Simulation summary

* orthorhombic CsIn2Sn2Cl7 (Imm2): r²SCAN+rVV10 electron DOS effective mass 2.0 m_e, electron effective density of states (Nc) at room temperature 7.1e+19 cm⁻³, E_CB2 − E_CB1 0.02 eV, m_h* 0.65 m_e, hole density-of-states effective mass 1.7 m_e, effective DOS N_v (T = 300 K) 5.5e+19 cm⁻³
* tetragonal Sr2In3Ga5 (P-4m2): DFT-r2SCAN mean atoms-in-molecules (AIM) charge on Sr 1.40 e, mean atoms-in-molecules (AIM) charge on In -0.32 e, mean atoms-in-molecules (AIM) charge on Ga -0.37 e
* monoclinic CaMg2Au8 (C2/m): DFT-r2SCAN ε_2^inter(3 eV) 6.3, ε_2^inter(5 eV) 4.8
* orthorhombic SrMg6Ag6 (Immm): DFT-r2SCAN volume-normalized absorption cross section of a small nanosphere in water (400–700 nm) 25 μm²/μm³, volume-normalized absorption cross section of a small nanosphere in water (700–1350 nm) 1.5 μm²/μm³
* tetragonal HgCdAt4 (P-4m2): r²SCAN+rVV10 shifted to the HSE06 gap refractive index for 589 nm light polarised normal to the c axis 2.75, real part of the refractive index for E ∥ c at 589 nm 2.94
* S (Fddd): r²SCAN+rVV10 electron effective mass m* 1.00 m_e
* cubic MnCuZn2 (Fm-3m): DFT-r2SCAN 3d orbital population per Mn atom (occupied states) 5.8, centre of gravity of the occupied Mn 3d states with respect to the Fermi energy -3.19 eV, 3d orbital population per Cu atom (occupied states) 9.8, centre of gravity of the occupied Cu 3d states with respect to the Fermi energy -3.36 eV, 3d orbital population per Zn atom (occupied states) 10, centre of gravity of the occupied Zn 3d states with respect to the Fermi energy -7.73 eV
* LaV(PO4)2 (C2): r²SCAN+U effective mass of holes at 8° to the bc-plane normal 8.8 m_e, m_h* (∥ b) 22 m_e, m_h* (8° from c) 46 m_e
* triclinic Au6GaGe (P-1): DFT-r2SCAN resistivity–mean free path product along the worst axis 14.5 ×10⁻¹⁶ Ω m²
* rhombohedral LiSr3AuO6 (R-3c): r²SCAN shifted to the HSE06 gap static refractive index n(0) 2.09, electronic dielectric constant 4.38, index of refraction n for 589 nm light 2.17, static electronic birefringence 0.031, birefringence at 589 nm 0.038, Abbe number 18
* orthorhombic CuGaP2Cl4 (Ccce): r²SCAN+rVV10 mean atoms-in-molecules (AIM) charge on Cu 0.55 e, mean atoms-in-molecules (AIM) charge on Ga 1.64 e, mean atoms-in-molecules (AIM) charge on P 0.07 e, mean atoms-in-molecules (AIM) charge on Cl -0.58 e
* triclinic Zr6Pd5Cu (P-1): DFT-r2SCAN Zr-4d N(E_F) per eV per Zr atom 1.09, Pd-4d N(E_F) per eV per Pd atom 0.22, Cu-3d N(E_F) per eV per Cu atom 0.14
* orthorhombic Y2Pd2Sn (Immm): DFT-r2SCAN density of states at the Fermi level 0.35 per eV per atom
* rhombohedral BaSrCuGe (R3m): r²SCAN+rVV10 reflectance dip wavelength 540 nm, reflectance R(λ_dip) 37 %
* cubic V6AuGe (Pm-3): DFT-r2SCAN mean atoms-in-molecules (AIM) charge on V 0.58 e, mean atoms-in-molecules (AIM) charge on Au -2.04 e, mean atoms-in-molecules (AIM) charge on Ge -1.42 e
* SrCr2F6 (C2/m): r²SCAN+U electron effective mass along an axis tilted 9 degrees from [101] 8.9 m_e, electron effective mass along an axis tilted 18 degrees from [10−1] 33 m_e